{"compound": "Ti3Cu2", "space_group": "I4/mmm", "system": "(110) surface, 6.5 Å film", "method": "HISS", "remark": "doubtful: it includes the strain energy of another functional's geometry", "surface energy per unit area [J/m²]": 1.95}
{"compound": "LaCuO₃", "space_group": "Pbcm", "system": "(010) face, 19.0 Å thick film", "method": "DFT (r2SCAN)", "surface energy per unit area [J/m²]": 1.05}
{"compound": "Si2C", "space_group": "I41/amd", "system": "(110) surface, 4.6 Å film", "method": "hybrid DFT (HSE06)", "remark": "doubtful: it includes the strain energy of another functional's geometry", "surface energy per unit area [J/m²]": 2.39}
{"compound": "Ti₂PdN", "space_group": "P6₃/mmc", "system": "(112̄0) face, 7.4 Å thick film", "method": "SG4", "remark": "doubtful: it includes the strain energy of another functional's geometry", "surface energy per unit area [J/m²]": 2.33}
{"compound": "Ta₅Au", "space_group": "Cmmm", "system": "(100) face, 6.9 Å thick film", "method": "EAM (force field)", "surface energy per unit area [J/m²]": 2.04}
{"compound": "NiSbS", "space_group": "P213", "system": "(001) surface, 5.9 Å film", "method": "DFT (PBEsol)", "surface energy per unit area [J/m²]": 0.66}
{"compound": "Ag4Al", "space_group": "I4/m", "system": "(110) surface, 4.5 Å film", "method": "DFT (r2SCAN)", "surface energy per unit area [J/m²]": 1.14}
{"compound": "MoPt₂", "space_group": "Immm", "system": "(110) face, 9.0 Å thick film", "method": "EAM (force field)", "surface energy per unit area [J/m²]": 2.05}
{"compound": "ScPtNiSn", "space_group": "F4̄3m", "system": "(110) face, 6.8 Å thick film", "method": "r²SCAN+rVV10", "surface energy per unit area [J/m²]": 1.42}
{"compound": "ZrCu₂Zn", "space_group": "Fm3̄m", "system": "(110) face, 6.5 Å thick film", "method": "WC", "remark": "doubtful: it includes the strain energy of another functional's geometry", "surface energy per unit area [J/m²]": 2.20}
{"compound": "Ca₂PF", "space_group": "Pmmn", "system": "(010) face, 10.6 Å thick film", "method": "hybrid DFT (HSE06)", "remark": "doubtful: it includes the strain energy of another functional's geometry", "surface energy per unit area [J/m²]": 0.83}
{"compound": "RbAuS₂", "space_group": "Cmcm", "system": "(100) face, 8.5 Å thick film", "method": "PET-OMAD-S (machine-learned potential)", "surface energy per unit area [J/m²]": 0.17}
{"compound": "Ag₂SnS₂Te", "space_group": "Cmc2₁", "system": "(100) face, 18.4 Å thick film", "method": "HISS", "remark": "doubtful: it includes the strain energy of another functional's geometry", "surface energy per unit area [J/m²]": 0.19}
{"compound": "BaIn₂Ga₂", "space_group": "I4/mmm", "system": "(100) face, 9.5 Å thick film", "method": "r²SCAN+D3(BJ)", "remark": "doubtful: it includes the strain energy of another functional's geometry", "surface energy per unit area [J/m²]": 0.80}
{"compound": "MoMn2Ga", "space_group": "Fm-3m", "system": "(110) surface, 4.1 Å film", "method": "MACE-MPA-0 (machine-learned potential)", "surface energy per unit area [J/m²]": 1.98}
{"compound": "MgIrP", "space_group": "P2₁/c", "system": "(010) face, 7.7 Å thick film", "method": "hybrid DFT (HSE06)", "remark": "doubtful: it includes the strain energy of another functional's geometry", "surface energy per unit area [J/m²]": 1.52}
{"compound": "Cr2SbTe6", "space_group": "P-31m", "system": "(11-20) surface, 7.0 Å film", "method": "MACE-MPA-0 (machine-learned potential)", "remark": "not the ground state", "surface energy per unit area [J/m²]": 0.37}
{"compound": "Co2Ge3O8", "space_group": "C2/m", "system": "(100) surface, 14.3 Å film", "method": "r²SCAN+rVV10", "remark": "doubtful: it includes the strain energy of another functional's geometry", "surface energy per unit area [J/m²]": 0.91}
{"compound": "hR24-WB₃", "space_group": "R3̄m", "system": "(101̄0) face, 7.5 Å thick film", "method": "mBEEF", "remark": "doubtful: it includes the strain energy of another functional's geometry", "surface energy per unit area [J/m²]": 3.66}
{"compound": "Mg₃IrCu", "space_group": "Cmcm", "system": "(110) face, 8.6 Å thick film", "method": "DFT (PBEsol)", "surface energy per unit area [J/m²]": 1.23}
{"compound": "Ge₂Si₂C", "space_group": "Imm2", "system": "(100) face, 7.1 Å thick film", "method": "DFT-LDA", "remark": "doubtful: it includes the strain energy of another functional's geometry", "surface energy per unit area [J/m²]": 1.25}
{"compound": "eta-Ti3N2", "space_group": "R-3m", "system": "(11-20) surface, 4.5 Å film", "method": "DFT-LDA", "remark": "doubtful: it includes the strain energy of another functional's geometry", "surface energy per unit area [J/m²]": 3.01}
{"compound": "Y3AsS2", "space_group": "Immm", "system": "(100) surface, 7.9 Å film", "method": "DFT (r2SCAN)", "surface energy per unit area [J/m²]": 1.27}
{"compound": "TiSiSb", "space_group": "P4/nmm", "system": "(100) face, 7.2 Å thick film", "method": "hybrid DFT (HSE06)", "remark": "doubtful: it includes the strain energy of another functional's geometry", "surface energy per unit area [J/m²]": 1.49}
{"compound": "Mg₂YGa₄", "space_group": "C2/c", "system": "(001) face, 11.5 Å thick film", "method": "PET-OMat-S (machine-learned potential)", "surface energy per unit area [J/m²]": 0.81}
{"compound": "TaNiGe", "space_group": "Pnma", "system": "(100) surface, 6.2 Å film", "method": "r²SCAN+rVV10", "surface energy per unit area [J/m²]": 3.11}
{"compound": "Cu₂TeSe₃", "space_group": "Cc", "system": "(010) face, 11.4 Å thick film", "method": "PET-OMat-S (machine-learned potential)", "surface energy per unit area [J/m²]": 0.13}
{"compound": "Ca₅ZnPb₃", "space_group": "P6₃/mcm", "system": "(101̄0) face, 8.1 Å thick film", "method": "DFT (PBEsol)", "surface energy per unit area [J/m²]": 0.80}
{"compound": "Ti₄RuPd", "space_group": "P4/mmm", "system": "(110) face, 6.5 Å thick film", "method": "DFT (r2SCAN)", "surface energy per unit area [J/m²]": 2.24}
{"compound": "MgPb2SSe2", "space_group": "P3m1", "system": "(11-20) surface, 4.1 Å film", "method": "PET-OMat-S (machine-learned potential)", "surface energy per unit area [J/m²]": 0.15}
{"compound": "Ca₃MgAg₂", "space_group": "P4/mmm", "system": "(110) face, 10.3 Å thick film", "method": "DFT (r2SCAN)", "surface energy per unit area [J/m²]": 0.61}
{"compound": "W₆Mo", "space_group": "I4/mmm", "system": "(101) face, 9.4 Å thick film", "method": "EAM (force field)", "surface energy per unit area [J/m²]": 2.97}